At the HSE06 level, a defect pair of a substitutional arsenic impurity at the silicon site and the hydrogen interstitial (As_Si–H_i) in 4H-SiC (cubic-like Si lattice site (k), N↑ − N↓ = 0 at charge +2 and 1 at charge +1 (moments in μB), local-minimum but not lowest-energy structure at charge +2) (remark: one charge is never the lowest (negative U); the pair isn't bound at some charges; such values missed their lab check) shows a Franck–Condon energy E_FC in final charge state +2, from the ground-state geometry of initial charge state +1 of 1.36 eV.
According to r2SCAN, a defect pair of a substitutional lithium impurity at the gallium site and the fluorine interstitial (Li_Ga–F_i) in wurtzite GaN (P6_3mc) (spin-polarized, total moment 0 μB at charge state +1 and 1 μB at charge state 0) (remark: the same atoms are lower as another defect; the spin is unsure; may be a broken-symmetry spin state; one charge would lose its carrier to a band; from an extrapolated curve; such values missed their lab check) has a Franck–Condon energy E_FC in final charge state +1, from the ground-state geometry of initial charge state 0 of 0.42 eV and a HR factor, q = +1, starting at the q = 0 geometry of 13.
At the HISS level, a defect pair of a substitutional arsenic dopant and a substitutional bismuth dopant (AsGe–BiGe) in diamond-cubic Ge (spin-polarized, total moment 0 μB at charge state +2 and 1 μB at charge state +1) (remark: one charge is never the lowest (negative U); the pair isn't bound at some charges; from an extrapolated curve; such values missed their lab check) shows a Franck–Condon energy E_FC in final charge state +1, from the ground-state geometry of initial charge state +2 of 0.11 eV and a HR factor, q = +1, starting at the q = +2 geometry of 10.
At the HISS level, a defect pair of a substitutional sulfur impurity at the oxygen site and a gallium vacancy (SO–VGa) in beta-Ga2O3 (with the Ga site 4-coordinated by O (⟨d⟩ = 1.84 Å) and the O site 3-coordinated by Ga (⟨d⟩ = 1.87 Å), net spin moment 0 μ_B at q = +1, 1 μ_B at q = 0) (remark: one charge is never the lowest (negative U); the same atoms are lower as another defect; a lower electronic state was found; it has rearranged away from the named sites; from an extrapolated curve; such values missed their lab check) shows a Franck–Condon energy E_FC in final charge state 0, from the ground-state geometry of initial charge state +1 of 3.06 eV and a HR factor, q = 0, starting at the q = +1 geometry of 74.
At the HSE06 level, a substitutional zinc impurity at the hafnium site (ZnHf) in ordered Hf0.5Zr0.5O2 (Pc) (spin-polarized, total moment 0 μB at charge state 0 and 1 μB at charge state -1) (remark: one charge is never the lowest (negative U); from an extrapolated curve; such values missed their lab check) shows a Franck–Condon energy E_FC in final charge state 0, from the ground-state geometry of initial charge state -1 of 2.85 eV and a Franck–Condon energy E_FC in final charge state -1, from the ground-state geometry of initial charge state 0 of 4.34 eV.
At the HSE06 level, a substitutional carbon impurity at the oxygen site (CO) in sapphire (Al2O3) (μ_tot(q = +5) = 1 μB, μ_tot(q = +4) = 0 μB, q = +4 in a metastable atomic configuration) (remark: it has rearranged away from the named sites; one charge is never the lowest (negative U); the same atoms are lower as another defect; an unsure charge correction; such values missed their lab check) shows a Franck–Condon energy E_FC in final charge state +5, from the ground-state geometry of initial charge state +4 of 1.95 eV, a HR factor, q = +5, starting at the q = +4 geometry of 36, an effective vibrational energy ħΩ of the charge +5 state along the +5/+4 configuration coordinate of 49 meV, a Franck–Condon energy E_FC in final charge state +4, from the ground-state geometry of initial charge state +5 of 2.33 eV, a HR factor, q = +4, starting at the q = +5 geometry of 35 and an effective vibrational energy ħΩ of the charge +4 state along the +5/+4 configuration coordinate of 62 meV.
At the r2SCAN level, a substitutional beryllium impurity at the zirconium site (BeZr) in monoclinic ZrO2 (P2_1/c) (spin-polarized, total moment 1 μB at charge state -1 and 0 μB at charge state -2) (remark: it has rearranged away from the named sites; one charge is never the lowest (negative U); from an extrapolated curve; such values missed their lab check) shows a Franck–Condon energy E_FC in final charge state -1, from the ground-state geometry of initial charge state -2 of 0.72 eV and a HR factor, q = -1, starting at the q = -2 geometry of 17.
According to r2SCAN, N on O's site next to N on O's site in monoclinic HfO2 (P21/c) (on the O site with 4 Hf neighbours at a mean 2.20 Å and the O site with 4 Hf neighbours at a mean 2.20 Å, net spin 0 μB at charge 0 and 1 μB at charge -1, in a metastable form at charge 0) (remark: one charge is never the lowest (negative U); a lower electronic state was found; such values missed their lab check) has a Franck–Condon energy E_FC in final charge state 0, from the ground-state geometry of initial charge state -1 of 1.81 eV, a HR factor, q = 0, starting at the q = -1 geometry of 43, an effective vibrational energy ħΩ of the charge 0 state along the 0/-1 configuration coordinate of 39 meV, a Franck–Condon energy E_FC in final charge state -1, from the ground-state geometry of initial charge state 0 of 3.01 eV, a HR factor, q = -1, starting at the q = 0 geometry of 92 and an effective vibrational energy ħΩ of the charge -1 state along the 0/-1 configuration coordinate of 31 meV.